Computed values

## amorphous InGaZnO4 generated with a cooling rate of 3 K/ps, O atom (bonded to 1 In, 1 Ga and 2 Zn; 3.05 Å from the defect) at interstitial H (charge -1; as H on metal; nearest metals In at 1.8 Å, Zn at 1.9 Å, Zn at 2.1 Å, Zn at 2.3 Å and In at 3.2 Å)
DFT-r2SCAN results
remark: not checked against measurements; a learned potential made the glass; usually not the lowest form at this charge; includes a lasting rearrangement of the glass; without the cell's charged background, about 0.2 eV higher per unit of positive charge; with the core hole its sign may differ
initial-state O 1s core-level binding energy shift relative to the O average in the defect-free film: 0.45 eV
defect-induced initial-state shift in the O 1s binding energy of the same atom: 0.07 eV

## SiMe3(NHSiMe3) adsorbed on amorphous SiO2 with 4.1 F per nm², coverage 0.69 per nm², intact
r²SCAN+rVV10 results
remark: not checked against measurements; one small patch, and a learned potential made the glass; the surface is metastable, as it has a lower form
E_slab+ads − E_slab − E_ads,free: -0.73 eV